Calculated properties

The reaction Hf(NEtMe)4 → C12H31HfN4* + H* (by C-H scission; Hf(NEtMe)4 = tetrakis(ethylmethylamido)hafnium) at a full inhibitor layer of bis(dimethylamino)dimethylsilane (bound by SiMe2(NMe2)2 → SiC4H12N* + C2H6N*; 1.3 per nm²), less one molecule per cell, on pristine W(110) (1.48 nm² supercell) was studied in r2SCAN+rVV10, where its Bader charge of the reacting W atom at the transition state equals 0.20 e, its Bader charge of the reacting C atom at the transition state equals 0.15 e and its Bader charge of the reacting H atom at the transition state equals -0.12 e.